1T'-MoTe2, two-dimensional (2D) nanosheet, 1-layer slab | r2SCAN+D3(BJ) | enthalpy of formation -0.19 eV per atom
monoclinic ordered In0.75Ga0.25Se [#6] | PBE+D3(BJ) | electron effective mass 0.07 mₑ
MnFe [Pm-3m] | MACE-MPA-0 (machine-learned potential) | enthalpy of formation 0.05 eV per atom
rhombohedral SnGeSeTe [#160] | PET-OMAD-S (machine-learned potential) | C44 33.26 GPa | Poisson's ratio νH in the Hill approximation 0.247 | polycrystalline longitudinal sound velocity 3.379 km s⁻¹ | S-wave velocity of the polycrystalline material 1.959 km s⁻¹ | elastic Debye temperature θD 217.5 K
Sc3InN4 [C2/m] | DFT-PBEsol | V/N 11.5 Å³ per atom
NiAs-type CrTe(11-20) [#194], 4.0 Å thin film | DFT-PBE | workfunction 4.23 eV
In3Al3As5Sb [Cm] | mBJ | theoretical widest DOS gap near the Fermi level EF 1.064 eV | theoretical HOMO-LUMO energy gap ΔEHL 1.064 eV
rhombohedral Y2ScInN4 [#160], carbon incorporated on the nitrogen sublattice (C_{N}) (next to 3 In and 3 Y), doped with 25% carbon | r2SCAN+rVV10 (remark: doubtful) | net spin magnetization integrated over the cell 0.937 μB | maximum local spin moment 0.419 μB
tetragonal CaCuO2 [#123], bismuth incorporated on the copper sublattice (Bi_{Cu}), 1 out of 8 | DFT-r2SCAN | ΔE_sub 1.16 eV
trigonal Ti2TaW3(11-20) [#156], 9.0 Å thin film | DFT-r2SCAN | D(E) averaged from about 0.2 eV below to about 0.2 eV above EF 1.133 states/eV per atom
tetragonal PNbS4(100) [#82], 8.4 Å thin film | DFT-r2SCAN (remark: doubtful: the cells may differ in a second way, such as a distortion that only some of them made, so their differences needn't come from the stated change) | theoretical band gap 1.02 eV
La [I4/mmm], Zr substituting for La, 1 in 36 | DFT-PBEsol | a-axis length 3.607 angstrom | cell parameter along the c axis 5.114 angstrom | mean dopant-site bond length (CN = 12) 3.494 angstrom | change in average atomic volume -1.426 %
monoclinic Ti5NbN6(100) [#12], 13.5 Å thin film | optB88-vdW | workfunction 3.57 eV
orthorhombic BeZn2S2Te(010) [#44], 5.9 Å thin film | DFT-PBE | electron affinity 3.97 eV
orthorhombic TiVGe4(110) [#22], 4.2 Å thin film | MACE-MPA-0 (machine-learned potential) | E_surf 1.03 J m-2
wurtzite BP | DFT (LDA) | a-axis length 3.159 angstrom | cell parameter along the c axis 5.242 angstrom | density 3.063 g/cm3 | average nearest-neighbor distance ⟨dNN⟩ 1.940 angstrom | minimum distance between any two atoms 1.940 angstrom [experiment: BP (F-43m): density 2.9 g/cm³]